{"formula": "KGaSe2", "sg": "I-4m2", "xc": "hybrid DFT (HSE06)", "calculated band gap [eV]": 1.97}
{"formula": "trigonal MnHf3Se7 (manganese hafnium selenide)", "sg": "No. 147", "xc": "r2SCAN+U", "density [g/cm³]": 6.85, "energy above competing phases [meV/atom]": 23}
{"formula": "Mg32InBi26", "sg": "P-31m", "case": "(0001) surface", "xc": "r2SCAN+rVV10", "work function [eV]": 4.27}
{"formula": "Ni3Be2", "sg": "I4/mmm", "xc": "DFT (r2SCAN)", "magnetic moment [μB per atom]": 0.00}